First-principles data

c-In2O3, copper interstitial (Cu_{i}), defect charge of +1 by r2SCAN (remark: rough, as an atom is too loosely held to be harmonic) → on-site force constant of Cu along the softest direction 4.1 eV/Å², Cu self-force constant in the principal direction of intermediate stiffness 4.1 eV/Å², on-site spring constant k_max of copper in the direction of greatest stiffness 6.2 eV/Å²
MgO (Fm-3m, cubic), copper interstitial (Cu_{i}), defect charge of +1 by r2SCAN (remark: rough, as an atom is too loosely held to be harmonic) → isotropic on-site force constant of Cu 15.5 eV/Å²